Computed values

an O vacancy near the interface of amorphous SiO2 on amorphous InGaZnO4, 3.3 Å into the amorphous InGaZnO4 from interface 1 / HISS (remark: one site in one model; a metastable level in HSE06; the glass itself may hold the carrier; includes a wider rearrangement of the stack; the same calculation in HSE06 missed its lab check) / trap energy E<sub>T</sub> − E<sub>V</sub> for the +1/0 transition, with respect to the a-InGaZnO<sub>4</sub> valence band: 3.16 eV
N replacing O near the interface of an amorphous Al<sub>2</sub>O<sub>3</sub> layer on amorphous InGaZnO<sub>4</sub>, d<sub>int</sub> = 2.5 Å (in a-InGaZnO<sub>4</sub>, from interface #1) / r²SCAN (remark: one site in one model; the glass itself may hold the carrier; a nearby site is lower; a lower state of another sort isn't counted; includes a wider rearrangement of the stack; its depth differs with its charge; the same calculation in HSE06 missed its lab check) / trap energy E<sub>T</sub> − E<sub>V</sub> for the +3/+2 transition, with respect to the a-InGaZnO<sub>4</sub> valence band: 0.88 eV